Nb5CN4 (I4/m) by r²SCAN (remark: doubtful: it includes the strain energy of another functional's geometry) → formation energy -1.06 eV per atom
Mo4Se5S3 (Cm), Sb substituting for Mo (site 2 of 4), 1 in 8 by r2SCAN+D3(BJ) → computed gap between filled and empty levels 0.000 eV
In₂GaAlSbAs₃ (Pmm2, No. 25) by GGA-PBEsol (remark: doubtful: it includes the strain energy of another functional's geometry) → energy of mixing from In2GaAlSb4 and In2GaAlAs4 in the Pmm2 structure 8.469 meV/atom
Hf₂CN (C2, No. 5), selenium-for-carbon substitution (site 3 of 3), 1 out of 9 by rev-vdW-DF2 (remark: doubtful: it includes the strain energy of another functional's geometry) → substitution energy 3.15 eV
HfTa2C3 (P-3m1), neutral Ta vacancy, 24-atom cell by WC → density of states within about 0.4 eV of the Fermi level 0.258 states/eV per atom
LiGaSe₂ (R3m, No. 160), (11-20)-oriented surface, 8.1-Å-thick slab by MS2 → computed band gap 1.75 eV [experiment: bulk LiGaSe2 (Pna21): band gap 3.34 eV (single crystal, 298 K)]
brucite MgH2O2 (P-3m1), sheet, 2 layers by PBE+D3(BJ) → cleavage energy 0.61 J/m²
ordered Ge₁.₅Si₁.₅N₄ (P-6, No. 174) by HSE06@PBE → computed widest gap near the Fermi level 4.796 eV, computed gap between filled and empty levels 4.796 eV
Cd₃SSeTe (P3m1, No. 156) by GGA-PBE → computed gap between filled and empty levels 0.034 eV
GeSi₂ (P3m1, No. 156), (11-20)-oriented surface, H-terminated 7.8 Å slab by r2SCAN+rVV10 → surface energy relative to the bulk and H2 molecules 0.301 J/m²
WAsI (Pm, No. 6) by rev-vdW-DF2 → density of states within about 0.4 eV of the Fermi level 0.515 states/eV per atom
BaAg₂SnSe₄ (I222, No. 23), neutral antisite silver on the tin sublattice, 32 atoms per supercell by B3LYP (remark: doubtful) → computed widest gap near the Fermi level 0.907 eV [experiment: undoped BaAg2SnSe4 (orthorhombic, I222): band gap 1.42 eV]